DFT results

Crystal; Space group; Case; Theory; Remark; Result; experimental value
MnCuAl4; I422; -; SCAN; -; magnetic moment per atom 0.2 μ_B/atom; -
HfZrP2Br2; -; sheet, using the HfZrP2Cl2 cell parameters; DFT (PBEsol); doubtful; electron affinity χ 4.6 eV; -
Ni4SiGe3; Pm; +0.8% biaxial strain in the (010) plane; CHGNet 0.3.0 (machine-learned potential); -; "strain-induced change in total energy 0.373 meV/atom; ⟨σ∥⟩ (tension positive) 0.595 GPa"; -
CoPt3Cu3; Imm2; -; DFT (PBEsol); -; calculated Eg 0.0 eV; -
SnMgO2; P4mm; -; DFT (LDA); -; volume per atom 17 Å³/atom; -
rutile GeO2; P42/mnm; at 6 GPa; PBEsol+D3(BJ); -; calculated minimum direct band gap 1.865 eV; GeO2 (rutile, P42/mnm) at ambient pressure: optical gap 5.35 eV (direct-allowed transition)
NiCo2Te4; Fd-3m; -; DFT (LDA); without LO-TO splitting; highest phonon wavenumber at q = 0 (without LO–TO splitting) 250 cm^-1; -
Si2GeO6; C222; ε_biax = -1% in the (001) plane; DFT (LDA); -; average electron effective mass 0.54 mₑ; -